First-principles data

Crystal, Symmetry, Method, Result
Pt2Pd2RhFe, Pmc2_1, r2SCAN, mean Bader effective charge QB of Fe 0.95 e; mean Bader effective charge QB of Rh -0.06 e; mean Bader effective charge QB of Pd -0.04 e; mean Bader effective charge QB of Pt -0.40 e
In2Cu4Ti3, P-3m1, r2SCAN, d ln μ/d ln V of the magnetic moment μ 1.86; incompressibility K 124 GPa
CuCa2F8, C2/m, r2SCAN, total magnetic moment per atom 0.0 Bohr magnetons per atom
Sc6GeC2S3, C2/m, r2SCAN, n(C 2p) per atom summed over filled states 3.5; occupied C 2p band center relative to the Fermi level -1.97 eV; n(S 3p) per atom summed over filled states 4.8; occupied S 3p band center relative to the Fermi level -4.28 eV
ZrSrO3, Pnma, r2SCAN, electron effective mass along the b axis 0.59 m_e; me* along a 0.97 m_e; electron m* (∥ c) 1.0 m_e
Ir3Ti2Ca, P4/mmm, r2SCAN, interband ε2 at 0.5 eV 43; interband ε2 at 0.75 eV 32; interband ε2 at 1 eV 26; interband ε2 at 1.25 eV 25; interband ε2 at 1.5 eV 26; interband ε2 at 2 eV 25
Al3Zn4MgCa2, P-4m2, r2SCAN, interband ε2 at 0.5 eV 50; interband ε2 at 0.75 eV 32; interband ε2 at 1 eV 16; interband ε2 at 1.25 eV 16; interband ε2 at 1.5 eV 15; interband ε2 at 2 eV 18
NpCeSr2P4, P2/m, r2SCAN+rVV10, n(P 3p) per atom summed over filled states 4.1; occupied P 3p band centre relative to the VBM -1.53 eV
AlHfSi, Cmcm, r2SCAN, average QTAIM atomic volume of Hf 14.8 Å3; average QTAIM atomic volume of Al 9.8 Å3; average QTAIM atomic volume of Si 24.6 Å3
IrYSb, P-62m, r2SCAN, formation energy per atom -1.0 eV atom⁻¹
Li2SeO4·H2O, P2_1, r2SCAN, average QTAIM atomic volume of Li 3.1 Å3; average QTAIM atomic volume of H 2.2 Å3; average QTAIM atomic volume of Se 8.2 Å3; average QTAIM atomic volume of O 18.5 Å3
GaAu3Y2, Pmm2, r2SCAN, interband ε2 at 3 eV 7.5; interband ε2 at 5 eV 7.0
NaLaCoWO6, P21, r2SCAN+U, V/N 12 Å^3/atom
C7H8O5, C2/c, r2SCAN+rVV10 shifted to the HSE06 gap, 589 nm refractive index for polarization 31° off the c-axis 1.54; principal refractive index at 589 nm (50° from a) 1.67; nb(589 nm) 1.69
Yb(IO3)3·2H2O, P-1, r2SCAN+rVV10, μ0M 0.051 T
Cm3SbO7, Cmcm, r2SCAN, dNN(Sb–O) 1.98 Å; closest curium–oxygen separation 2.28 Å